Computed values

- initially adsorbate-free p(2×2) asymmetric-dimer Si(100) slab with F added at an areal density of 13.5 nm⁻², one impact of a neutral 25 eV Xe atom, normally incident, aim offset 0.1 Å from the highest Si atom, line passing F (0.8 Å above the top) at 1.30 Å and F (0.6 Å above the top) at 1.50 Å, slab 0 K, at peak projectile force: PBEsol on r2SCAN geometries (remark: not checked against measurements; one trajectory, not a mean) E_pot relative to the resting slab plus the isolated projectile 8.23 eV
- bare W(110) plus 14.2 F/nm², one impact of a neutral 15 eV Ar atom, incident along the normal, aimed at a point 0.1 Å from the middle of the widest gap between the top atoms, on a line that passes 1.92 Å from F 1.6 Å above the top and 1.74 Å from F 1.2 Å above the top, slab at 0 K, at the moment of the greatest force on the projectile: PBEsol on r2SCAN geometries (remark: not checked against measurements; one trajectory, not a mean) E_pot relative to the resting slab plus the isolated projectile 9.53 eV
- single-silanol α-cristobalite SiO2(101) (4.9 nm⁻²) dosed with 2.5 nm⁻² HCl, one impact of a neutral 50 eV Ar atom, incident along the normal, on a line that passes 1.64 Å from O 0.3 Å below the top and 1.97 Å from H at the top, slab at 0 K, at the moment of the greatest force on the projectile: PBEsol on r2SCAN geometries (remark: not checked against measurements; one trajectory, not a mean) E_pot relative to the resting slab plus the isolated projectile 21.16 eV
- clean (-111) surface of monoclinic HfO2, one impact of a neutral 50 eV Xe atom, at normal incidence, lateral offsets 0.80 Å from O (1.2 Å down from the top) and 1.59 Å from Hf (1.2 Å down from the top), surface at 0 K, at F_max on the projectile: r2SCAN+rVV10 on r2SCAN geometries (remark: not checked against measurements; one trajectory, not a mean) E_pot relative to the resting slab plus the isolated projectile 19.19 eV